| crystal | symmetry | case | functional | remark | result |
|---|---|---|---|---|---|
| orthorhombic ordered Ti₀.₇₅Zr₀.₂₅O₂ | Pmm2, #25 | at the lattice parameters of Hf₃ZrO₈ | PBE | doubtful | electron effective mass 0.91 m_e |
| trigonal ordered BiTe₀.₅Se₀.₅ | P3m1, #156 | (0001) biaxial strain, ε = +1% | HSE06@PBE | doubtful: the step to a band edge, which was taken from another method's bands, may not hold here | computed band gap 0.36 eV |